First-principles data

| Compound | Space group | Case | Theory | Remark | Result |
|---|---|---|---|---|---|
| Mo6Al7 | R-3m | -1% uniaxial strain along [0001] | DFT (LDA) | - | electronic density of states near the Fermi level (within about 0.4 eV) 0.566 states/eV per atom |
| tetragonal LaFeSnN | P4/nmm, #129 | ferromagnetic (001) planes stacked antiferromagnetically | DFT-PBEsol | - | electronic density of states near the Fermi level (within about 0.4 eV) 0.445 states/eV per atom; maximum local spin moment 2.190 Bohr magnetons; total energy with respect to the ferromagnetically initialised solution 1.48 meV per Fe atom |
| monoclinic La4IrO7 | C2/m, #12 | -4.5% strain applied along the [010] axis | DFT-PBEsol | - | electronic density of states near the Fermi level (within about 0.4 eV) 0.114 states/eV per atom; E_strain 26.99 meV atom⁻¹; uniaxial stress σ (positive in tension) -13.00 GPa |
| Mn3Co2Pt3Ni4 | P2/m | +2.25% shear strain between [100] and [010] | DFT-PBEsol | - | electronic density of states near the Fermi level (within about 0.4 eV) 1.262 states/eV per atom; spin polarization ratio near the Fermi energy 7.40 %; maximum local spin moment 3.226 Bohr magnetons; E_strain 2.124 meV atom⁻¹; shear stress τ 2.519 GPa |
| Ti3Nb4N7 | R-3m | at 1.5 GPa | DFT-r2SCAN | - | electronic density of states near the Fermi level (within about 0.4 eV) 0.440 states/eV per atom |
| Ti3C2Si | P63/mmc | at 3 GPa | mTASK | - | electronic density of states near the Fermi level (within about 0.4 eV) 0.274 states/eV per atom |
| rhombohedral Y3Pd2Al7 | R-3m, #166 | - | BLYP | - | electronic density of states near the Fermi level (within about 0.4 eV) 0.492 states/eV per atom |
| orthorhombic NiSbO2 | C222_1, #20 | ferromagnetic (100) planes stacked antiferromagnetically | DFT-r2SCAN | - | electronic density of states near the Fermi level (within about 0.4 eV) 0.145 states/eV per atom; maximum local spin moment 0.998 Bohr magnetons; total energy minus that of the run with ferromagnetic starting moments 19.79 meV per Ni atom |
| orthorhombic WRuIr2O8 | Cmm2, #35 | +3% strain applied along the [100] axis | DFT-PBEsol | - | electronic density of states near the Fermi level (within about 0.4 eV) 0.495 states/eV per atom |
| rhombohedral NaRuO3 | R-3c, #167 | - | DFT-r2SCAN | not the ground state | electronic density of states near the Fermi level (within about 0.4 eV) 0.401 states/eV per atom; spin polarization ratio near the Fermi energy 44.11 %; maximum local spin moment 1.492 Bohr magnetons |
| CsUAuTe3 | Cmcm | +1.2% biaxial strain in the (010) plane | PBEsol+SOC | - | electronic density of states near the Fermi level (within about 0.4 eV) 0.939 states/eV per atom; maximum local spin moment 1.752 Bohr magnetons; largest absolute orbital contribution to an atom's magnetic moment 2.769 Bohr magnetons |
| monoclinic V3NiCo4Si4 | Pm, #6 | - | DFT-PBEsol | - | electronic density of states near the Fermi level (within about 0.4 eV) 0.933 states/eV per atom; spin polarization ratio near the Fermi energy 3.41 %; maximum local spin moment 0.583 Bohr magnetons |
| tetragonal MnPd5As | P4/mmm, #123 | magnetic ordering: UUD | WC | - | electronic density of states near the Fermi level (within about 0.4 eV) 0.421 states/eV per atom; spin polarization ratio near the Fermi energy 11.19 %; maximum local spin moment 4.106 Bohr magnetons |
| tetragonal Ni12AlSi3 | P4/mmm, #123 | +1.5% strain applied along the [001] axis | DFT-HSE06 | - | electronic density of states near the Fermi level (within about 0.4 eV) 0.536 states/eV per atom; E_strain 0.992 meV atom⁻¹; uniaxial stress σ (positive in tension) 2.385 GPa |
| orthorhombic SrCaNb2O6 | Pmn2_1, #31 | - | LAK | - | electronic density of states near the Fermi level (within about 0.4 eV) 0.306 states/eV per atom |
| Rh2Al3In3 | Pmc21 | - | v2-sregTM | - | electronic density of states near the Fermi level (within about 0.4 eV) 0.360 states/eV per atom |
| tetragonal MgZrCuRh | P-42m, #111 | - | DFT-HSE06 | - | electronic density of states near the Fermi level (within about 0.4 eV) 0.508 states/eV per atom |
| InSb4Te7 | P-3m1 | +0.8% biaxial strain in the (0001) plane | rev-vdW-DF2 | - | electronic density of states near the Fermi level (within about 0.4 eV) 0.281 states/eV per atom; E_strain 0.799 meV atom⁻¹; average in-plane stress (tensile positive) 0.414 GPa |
| tetragonal Ti8Ir3Ag | P4/mmm, #123 | fixed Ti8Co3Ag cell | DFT-HSE06 | - | electronic density of states near the Fermi level (within about 0.4 eV) 0.333 states/eV per atom |
| SnZnGe2O6 | R3 | R3 order with 100% unlike pairs | DFT-PBEsol | - | electronic density of states near the Fermi level (within about 0.4 eV) 0.133 states/eV per atom |
| orthorhombic Ag12CuAu | Cmmm, #65 | - | TASK | - | electronic density of states near the Fermi level (within about 0.4 eV) 0.235 states/eV per atom |
| SbAl4BAs6 | P3m1 | - | DFT-r2SCAN | - | electronic density of states near the Fermi level (within about 0.4 eV) 0.320 states/eV per atom |
| V4CoNi3Si4 | Pmm2 | at 6 GPa | DFT-PBEsol | - | electronic density of states near the Fermi level (within about 0.4 eV) 0.637 states/eV per atom |
| orthorhombic ZrCoGe | Pnma, #62 | - | DFT-PBEsol | - | electronic density of states near the Fermi level (within about 0.4 eV) 0.722 states/eV per atom |
| monoclinic Mg2Ta3O8 | C2/m, #12 | - | WC | doubtful: a missing or small moment may come from starting with too little spin, or none | electronic density of states near the Fermi level (within about 0.4 eV) 0.258 states/eV per atom |
| orthorhombic FeAu2In | Pmmm, #47 | -1.5% strain applied along the [100] axis | DFT-r2SCAN | - | electronic density of states near the Fermi level (within about 0.4 eV) 0.499 states/eV per atom; maximum local spin moment 3.071 Bohr magnetons; E_strain 0.832 meV atom⁻¹; uniaxial stress σ (positive in tension) -0.968 GPa |
| tetragonal NbIrCuAl | P4/nmm, #129 | - | DFT-r2SCAN | - | electronic density of states near the Fermi level (within about 0.4 eV) 0.603 states/eV per atom; relative energy E_rel (reference: F-43m ordering) 94.81 meV atom⁻¹ |
| trigonal CrV2MoN4 | P3m1, #156 | P3m1 atomic arrangement with 9% mixed pairs | TPSS | - | electronic density of states near the Fermi level (within about 0.4 eV) 0.478 states/eV per atom |
| tetragonal CrAg3 | I4/mmm, #139 | - | DFT-PBEsol | - | electronic density of states near the Fermi level (within about 0.4 eV) 0.316 states/eV per atom; G_Hill 44.53 GPa; E_VRH 118.4 GPa; maximum local spin moment 3.780 Bohr magnetons; Poisson's ratio (Voigt–Reuss–Hill average) 0.329; isotropic aggregate V_P 4.274 km/s |
| Pd4S | P-421c | - | mBEEF | - | electronic density of states near the Fermi level (within about 0.4 eV) 0.552 states/eV per atom |
| orthorhombic Hf6Co4Cu5Au | Amm2, #38 | at 12 gigapascals | r²SCAN+SOC | - | electronic density of states near the Fermi level (within about 0.4 eV) 0.656 states/eV per atom |
| cubic Be5Fe | F-43m, #216 | ferromagnetic | mTASK | - | electronic density of states near the Fermi level (within about 0.4 eV) 0.361 states/eV per atom; spin polarization ratio near the Fermi energy -68.19 %; maximum local spin moment 2.386 Bohr magnetons |